Simulation summary

Bi2CoAlO6 (R3) by r2SCAN+U shifted to the HSE06 gap → zero-frequency electronic refractive index 2.44, optical permittivity ε_opt 5.95, refractive index at 589 nm 2.55, birefringence in the long-wavelength limit 0.050, birefringence at 589 nm 0.066, Abbe number V_d 17
C20H22Br2N2O2 (P-1) by r2SCAN+rVV10 shifted to the HSE06 gap → zero-frequency electronic refractive index 1.85, optical permittivity ε_opt 3.43, refractive index at 589 nm 1.93, birefringence in the long-wavelength limit 0.482, birefringence at 589 nm 0.570, Abbe number V_d 14